Computed values

ordered Sn$_{0.0625}$Ge$_{0.75}$Si$_{0.1875}$ (#156), As substituting for Si (site 2 of 3), 1 of 9 replaced by GGA-PBEsol (remark: doubtful) → net μ$_{spin}$ per cell 0.378 μ_B, max. atomic spin moment m$_{s}$ 0.031 μ_B